First-principles data

glassy InGaZnO$_{4}$, metal with a share of the trapped electrons at an O vacancy holding one H (charge -1; with two electrons trapped on metals) by r2SCAN ΔSCF (remark: not checked against measurements; a learned potential made the glass; without the cell's charged background, about 0.2 eV higher per unit of positive charge; some sites may ionize in a larger cell; some sites include a lasting rearrangement of the glass; most sites are probably less stable than at charge +1) → Zn 2p binding energy minus its mean value in the defect-free film (averaged over 27 Zn sites) -0.07 eV, lowest Zn 2p chemical shift from the mean zinc binding energy in the defect-free film (27 sites where the atom is zinc) -0.54 eV, highest zinc 2p binding-energy shift among the 27 sites occupied by zinc, with that element's mean in the defect-free film taken as zero 0.53 eV, chemical shift of the Zn 2p binding energy with respect to its average in the defect-free film, averaged over the 5 Zn atoms bound to 2 O and 1 H 0.23 eV, ΔE$_{B}$(Zn 2p) relative to the Zn average in the defect-free film (mean of the 15 sites coordinated to 3 O) -0.15 eV, ΔE$_{B}$(Zn 2p) relative to the Zn average in the defect-free film (mean of the 5 sites coordinated to 4 O) -0.29 eV
amorphous gallium zinc oxide with an atomic Ga:Zn ratio of 2:1, Zn atom (with a share of the trapped electrons; neighbours O at 1.95, 1.98 and 2.03 Å; nearest metal Zn at 2.45 Å; 2.58 Å from the defect) at interstitial H (charge -1; as a hydroxyl; nearest metals Zn at 2.3 Å, Ga at 2.4 Å, Ga at 2.5 Å, Zn at 2.6 Å and Ga at 3.3 Å) by LAK ΔSCF on r2SCAN geometries (remark: not checked against measurements; a learned potential made the glass; it may ionize in a larger cell; metals trap two of the electrons; without the cell's charged background, about 0.2 eV higher per unit of positive charge) → E$_{B}$(Zn 2p) − ⟨E$_{B}$(Zn 2p, defect-free film)⟩ -0.99 eV
amorphous In-Zn oxide (In:Zn = 1:2), Zn atom (neighbours O at 1.99, 2.00 and 2.00 Å; H at 1.74 Å; nearest metal Zn at 2.91 Å; 1.74 Å from the defect) at an O vacancy holding one H (charge +1; as H on metal; the missing O was bonded to 2 In and 2 Zn; nearest metals Zn at 1.9 Å, In at 2.1 Å, In at 2.2 Å, Zn at 2.7 Å and Zn at 3.4 Å) by LAK ΔSCF on r2SCAN geometries (remark: not checked against measurements; a learned potential made the glass; includes a lasting rearrangement of the glass; without the cell's charged background, about 0.2 eV higher per unit of positive charge) → E$_{B}$(Zn 2p) − ⟨E$_{B}$(Zn 2p, defect-free film)⟩ 0.18 eV
amorphous indium zinc oxide with an atomic In:Zn ratio of 1:1, metal atom (of those within 4 Å) whose 1s level changes most at interstitial H (charge +1) by HSE06 ΔSCF on r2SCAN geometries (remark: not checked against measurements; a learned potential made the glass; without the cell's charged background, about 0.2 eV higher per unit of positive charge; some sites aren't minima in HSE06; some sites include a lasting rearrangement of the glass) → Zn 2p binding energy minus its mean value in the defect-free film (averaged over 14 Zn sites) 0.33 eV, lowest Zn 2p chemical shift from the mean zinc binding energy in the defect-free film (14 sites where the atom is zinc) -0.22 eV, highest zinc 2p binding-energy shift among the 14 sites occupied by zinc, with that element's mean in the defect-free film taken as zero 0.90 eV
Al$_{2}$O$_{3}$ on InGaZn$_{4}$O$_{7}$ (both amorphous), Zn atom (bonded to 2 O at 2.00 to 2.15 Å and 1 Al at 2.77 Å; 1.2 Å from the defect's centre; 0.6 Å into the amorphous InGaZn4O7 from the interface) at an O vacancy (charge 0; 0.1 Å into the amorphous Al2O3 from the interface) in a stack by r2SCAN ΔSCF on HSE06 geometries (remark: atoms' shifts narrowly missed their lab check; one small model of the interface; includes a wider rearrangement of the stack) → ΔBE(Zn 2p) vs. the interior mean of defect-free amorphous InGaZn$_{4}$O$_{7}$ 0.11 eV
amorphous indium zinc oxide with an atomic In:Zn ratio of 1:5, Zn atom (neighbours O at 1.89, 1.90, 1.91 and 2.26 Å; nearest metal Zn at 2.89 Å; 2.17 Å from the defect) at interstitial H (charge +1; as a hydroxyl; nearest metals Zn at 2.2 Å, Zn at 2.4 Å, Zn at 2.4 Å, Zn at 2.7 Å and In at 2.7 Å) by r2SCAN ΔSCF (remark: not checked against measurements; a learned potential made the glass; includes a lasting rearrangement of the glass; without the cell's charged background, about 0.2 eV higher per unit of positive charge) → E$_{B}$(Zn 2p) − ⟨E$_{B}$(Zn 2p, defect-free film)⟩ 0.37 eV
amorphous gallium zinc oxide with an atomic Ga:Zn ratio of 1:2, Zn atom (with a share of the trapped electrons; neighbours O at 1.92, 2.02 and 2.26 Å; nearest metal Ga at 2.38 Å; 4.93 Å from the defect) at an O vacancy holding one H (charge -1; as H on metal; the missing O was bonded to 1 Ga and 2 Zn; nearest metals Zn at 1.3 Å, Zn at 2.0 Å, Ga at 2.7 Å, Ga at 3.2 Å and Ga at 3.4 Å) by LAK ΔSCF on r2SCAN geometries (remark: not checked against measurements; a learned potential made the glass; metals trap two of the electrons, and in HSE06 such forms are almost never as stable as charge +1; without the cell's charged background, about 0.2 eV higher per unit of positive charge) → E$_{B}$(Zn 2p) − ⟨E$_{B}$(Zn 2p, defect-free film)⟩ -0.26 eV
amorphous In-Ga-Zn oxide (In:Ga:Zn = 5:1:6), Zn atom (neighbours O at 1.99, 1.99, 2.12 and 2.41 Å; H at 1.69 Å; nearest metal In at 2.97 Å; 1.69 Å from the defect) at interstitial H (charge -1; as H on metal; nearest metals Zn at 1.7 Å, Zn at 1.9 Å, In at 2.3 Å, Zn at 2.5 Å and Zn at 3.1 Å) by HSE06 ΔSCF on r2SCAN geometries (remark: not checked against measurements; a learned potential made the glass; usually not the lowest form at this charge; includes a lasting rearrangement of the glass; without the cell's charged background, about 0.2 eV higher per unit of positive charge) → E$_{B}$(Zn 2p) − ⟨E$_{B}$(Zn 2p, defect-free film)⟩ 0.09 eV
amorphous gallium zinc oxide with an atomic Ga:Zn ratio of 1:1, nearest metal to an H on metal at interstitial H (charge -1) by HSE06 ΔSCF on r2SCAN geometries (remark: not checked against measurements; a learned potential made the glass; without the cell's charged background, about 0.2 eV higher per unit of positive charge; some sites aren't minima in HSE06; some sites include a lasting rearrangement of the glass; most sites probably have a lower form) → Zn 2p binding energy minus its mean value in the defect-free film (averaged over 25 Zn sites) -0.10 eV, lowest Zn 2p chemical shift from the mean zinc binding energy in the defect-free film (25 sites where the atom is zinc) -0.63 eV, highest zinc 2p binding-energy shift among the 25 sites occupied by zinc, with that element's mean in the defect-free film taken as zero 0.51 eV, chemical shift of the Zn 2p binding energy with respect to its average in the defect-free film, averaged over the 17 Zn atoms bound to 3 O and 1 H 0.01 eV, chemical shift of the Zn 2p binding energy with respect to its average in the defect-free film, averaged over the 8 Zn atoms bound to 4 O and 1 H -0.32 eV
amorphous 1:1:4 indium-gallium-zinc oxide, Zn atom (neighbours O at 1.92, 1.93, 1.97 and 1.99 Å; nearest metal Zn at 2.90 Å; 2.46 Å from the defect) at interstitial H (charge +1; as a hydroxyl; nearest metals Zn at 2.4 Å, Zn at 2.5 Å, Zn at 2.5 Å, Zn at 2.7 Å and In at 3.2 Å) by HSE06 ΔSCF on r2SCAN geometries (remark: not checked against measurements; a learned potential made the glass; without the cell's charged background, about 0.2 eV higher per unit of positive charge) → E$_{B}$(Zn 2p) − ⟨E$_{B}$(Zn 2p, defect-free film)⟩ 0.13 eV
amorphous gallium zinc oxide with an atomic Ga:Zn ratio of 1:5, Zn atom (with a share of the trapped electrons; neighbours O at 1.92, 1.97 and 2.11 Å; nearest metal Zn at 2.38 Å; 1.75 Å from the defect) at an O vacancy (charge 0; the missing O was bonded to 4 Zn; nearest metals Zn at 1.6 Å, Zn at 1.7 Å, Zn at 1.9 Å, Zn at 2.4 Å and Zn at 3.1 Å) by r2SCAN ΔSCF (remark: not checked against measurements; a learned potential made the glass) → E$_{B}$(Zn 2p) − ⟨E$_{B}$(Zn 2p, defect-free film)⟩ -0.63 eV
amorphous 2:1:3 indium-gallium-zinc oxide, Zn atom (neighbours O at 1.96, 1.97, 2.02 and 2.06 Å; nearest metal Zn at 2.67 Å), quenched structure 3, no defects by HSE06 ΔSCF on r2SCAN geometries (remark: not checked against measurements; a learned potential made the glass) → E$_{B}$(Zn 2p) − ⟨E$_{B}$(Zn 2p, defect-free film)⟩ 0.40 eV